Simulation summary

compound; case; functional; remark; result
interstitial O near the interface of SiO2 on the polar faces of GaN; 5.1 Å into the GaN from interface 2, the N face, (000-1), of GaN against SiO2, bonded to 4 Ga at charge +2, bonded to 3 Ga at charge -2; r2SCAN; "one site in one model; a metastable level in HSE06; includes a wider rearrangement of the stack; the defect moves or rebonds away from this site; the same calculation in HSE06 missed its lab check"; thermodynamic charge-state transition energy (+2/0) from the valence band top of GaN 1.06 eV
gallium vacancy near the interface of Al₂SiO₅ with the (0001) surface of GaN; 6.1 Å deep in GaN from interface 1, the Ga-polar (0001) face of GaN in contact with Al₂SiO₅, 4-fold N coordinated; r2SCAN; "one site in one model; the defect moves or rebonds away from this site; not converged with the cell's size; the same calculation in HSE06 missed its lab check"; thermodynamic charge-state transition energy (+3/0) from the valence band top of GaN 0.17 eV
C on Ga's site near the interface of Al2O3 on GaN(0001); 3.3 Å into the GaN from interface 1, the Ga face, (0001), of GaN against Al2O3; HSE06; "one site in one model; a metastable level; this method missed its lab check"; "thermodynamic charge-state transition energy (+2/+1) from the valence band top of GaN 0.42 eV; thermodynamic charge-state transition energy (+1/0) from the valence band top of GaN 3.16 eV; thermodynamic charge-state transition energy (0/-1) from the valence band top of GaN 3.07 eV"
near-interface H_i at the GaN(1-100)/Si₃N₄ interface; 1.3 Å from interface 2 in a-Si₃N₄, bonded to 1 N for q = +1 and to 1 Si for q = -1; TASK; "one site in one model; one charge is only metastable; its depth differs with its charge; the same calculation in HSE06 missed its lab check"; thermodynamic charge-state transition energy (+1/-1) from the valence band top of GaN 3.30 eV